1. Al3Sc (scandium trialuminide) (Pm-3m), randomly placed interstitial N atoms, defect-to-lattice-site ratio 5.8:100: GGA-PBEsol root-mean-square displacement of atoms from their ideal lattice positions 0.06 angstrom, largest principal strain against the perfect crystal at equal volume (in any cell, uncertain by up to 2 points) 0.4 %, average interstitial–Al coordination number 4, average interstitial–Sc coordination number 2
2. clean Si(001)-2×1, reaction Si3H8(g) → Si2H5* + SiH3* (dissociative adsorption; the two halves go to facing atoms of two dimer rows) at whichever two nearby dimer atoms give the lowest path (bare Si and bare Si), 2.36 nm² cell: RPBE//r2SCAN+rVV10 (remark: not checked against measurements; a state with two lone dangling bonds may have a lower, spin-polarized form) reaction energy relative to the separated reactants -1.18 eV
3. gas-phase dissociative ionization e⁻ + dmp → (CH3)2NCH2CH2 + CH2⁺ + 2 e⁻, parent molecule: 3-dimethylaminopropyl radical: r2SCAN-D4//ωB97X-D3(BJ) (remark: not checked against measurements) thermochemical threshold at 0 K 14.55 eV
4. reactant complex of the gas-phase ligand exchange Ni(CH2CHCH2)Cp + Al(CH3)2Cl → NiCpCl + Al(CH2CHCH2)(CH3)2, spin-zero state: PW6B95-D3(BJ)//ωB97X-D3(BJ) (remark: not checked against measurements; spin-contaminated) enthalpy at 298 K with respect to the infinitely separated reactants -40.7 kJ/mol
5. a regular Zn-O bond near the interface of amorphous SiO2 on amorphous InGaZnO4 (model 2), 0.1 Å into the amorphous SiO2 from interface 1, total charge 0, reaction: Zn-O + HF → Zn-F + H-O: r²SCAN (remark: one path at one site in one model; may include a change elsewhere in the stack; not checked against measurements) barrier for the forward reaction 0.45 eV, activation energy for the reverse reaction, Ea,r 0.97 eV, ΔE = E_final − E_initial -0.51 eV
6. the gas-phase reaction GeH2 → Ge + H2: PBE0-D3(BJ) (remark: not checked against measurements) reaction enthalpy change, ΔH_rxn (298 K) 126.4 kJ/mol, ΔS_rxn at 298 K and 1 bar 78 J/(mol K)
7. HfZrO4 (Pc), C on O's site next to Si on Hf's site, an ordered alloy, in its lowest form at each charge: HSE (remark: the supercell may bias an open shell's anisotropy; a charge isn't stable at this strain; not checked against measurements) formation energy relative to the unstrained crystal at -1.5% hydrostatic volume strain, charge +1, Fermi energy at the valence band edge 78 meV, ΔE_form (-2% biaxial strain, (001) plane, q = +1, EF at VBM) -21 meV, ΔE_form (+2% biaxial strain, (001) plane, q = +1, EF at VBM) -83 meV
8. clean (111) surface of iridium, reaction MoO2Cl2 → MoO2Cl* + Cl*, A = 1.02 nm² per cell: r2SCAN+rVV10 (remark: this method missed its lab check on barriers; a higher saddle may lie on the way) saddle-point energy relative to the isolated reactants -2.41 eV, largest on-path barrier, referenced to a local minimum along the path 0.04 eV